Computed values

A H_{i}-Mn_{Ga} pair in wurtzite GaN (charge +1, spin 2, about Cs symmetry, nucleus: Ga with 4 N at 1.91 to 1.99 Å and 1 Mn at 2.72 Å, 2.72 Å from the atom with the most spin, mean of 2 alike) was studied in DD-PBE0 on HSE06 geometries, where its ⁶⁹Ga nuclear quadrupole coupling eQV_zz/h equals -20.5 MHz and its net unpaired spin inside the atomic Voronoi polyhedron equals 0.006 electrons.